rev-vdW-DF2 gives the reaction AlH2I* → AlH2* + I* on Al/Cu-terminated η2-CuAl(001) (axes b < c < a) an aluminum-iodine distance in the activated complex (bond being broken) of 2.92 angstrom, an abs(ν$_{imag}$) at the TS, rigid slab of 11 1/cm, a net Bader charge of the adsorbate at the transition state of -0.91 e and an E$_{ZPE}$(TS) − E$_{ZPE}$(IS) of -0.02 eV.